Calculated properties

formation of cyclo[CH2CH2CHCHCH]* and H* from cyclo[CH2CH2CH2CHCH]* on the Co(0001) facet / harmonic transition-state theory on r²SCAN+rVV10//rev-vdW-DF2 (remark: the same calculation in rev-vdW-DF2 missed its lab check on barriers) / log10 of the rate constant of the forward reaction in s⁻¹ at 200 °C: 8.3 / log10 of the rate constant of the forward reaction in s⁻¹ at 300 °C: 9.1 / log10 of the rate constant of the forward reaction in s⁻¹ at 400 °C: 9.7 / log₁₀(k_−1/s⁻¹), reverse step, per site with θ = 1 for each reacting adsorbate, T = 300 °C: 8.0 / log10 of the reactive uptake coefficient per gas-surface collision at T = 300 °C: 0.0
amorphous InGaO_x (In/Ga = 1/1), Ga atom (bonded to 4 O; 3.15 Å from the defect) at an O vacancy holding one H (charge +1; as H on metal; the missing O was bonded to 3 In; nearest metals In at 2.0 Å, In at 2.1 Å, In at 2.5 Å, Ga at 3.2 Å and In at 3.5 Å) / r2SCAN (remark: such values missed their lab check; a learned potential made the glass) / ⁷¹Ga quadrupole coupling C_Q (eQV_zz/h): 17.9 MHz / electric field gradient asymmetry parameter: 0.38
[Ni(C2H6NO)(H2O)4]⁺ dissolved in water, octahedral, triplet, ligand bound by 1 alcohol O and 1 amine N; ligand, in any protonation state: ethanolamine / B3LYP-D4/C-PCM with no outer waters / highest ν_harm: 3828 cm⁻¹
aluminum atom replacing molybdenum in a free-standing 2H-MoS2 monolayer / rev-vdW-DF2 (remark: not checked against measurements) / E_f (q = 0, fcc Al and bcc Mo references): 3.29 eV
aqueous-phase H3O⁺-promoted hydrolysis of the Si–O linkage in Si(CH3)3-OSi(CH3)3, adduct-free direct pathway, 1 M etchant, 3 added explicit waters / ωB97M-V/SMD//B3LYP-D4 (remark: this method missed its lab check; a structure keeps a stray imaginary mode; probably too high, as the hydronium must stay beside the bond) / gas-phase electronic energy term in the Gibbs free energy barrier ΔG‡ at 25 °C: -7.8 kJ mol⁻¹ / continuum solvation contribution to the Gibbs energy of activation at 25 °C: 35.6 kJ mol⁻¹ / zero-point correction to the Gibbs free energy barrier at 25 °C: 6.8 kJ mol⁻¹ / ΔH_therm contribution to ΔG‡(25 °C): 3.7 kJ mol⁻¹ / −TΔS‡ at 25 °C: 45.3 kJ mol⁻¹
the gas-phase abstraction CrO2Cl2 + H → CrO2Cl + HCl / CCSD(T)//ωB97X-D3(BJ) (remark: the same calculation in ωB97M-V missed its lab check on transition metals' reaction enthalpies; a large T1 diagnostic) / ΔH_rxn at 298 K: -142.0 kJ mol⁻¹
reaction Al(CH3CH(CH2)CH3)3(g) + Ni(PF3)4(g) → NiAl(s) + 3 CH3C(CH2)CH3(g) + 4 PF3(g) + 3/2 H2(g) / CCSD(T) with measured sublimation enthalpies and rev-vdW-DF2's formation energy of the solid / ΔrH(298 K): 2.45 eV
Σ3 [1-10] asymmetric tilt CSL boundary joining the (55-1) and (117) planes in diamond-cubic silicon / r2SCAN (remark: not checked against measurements; may not be converged; may depend on the cell's size) / separation work: 2.60 J m-2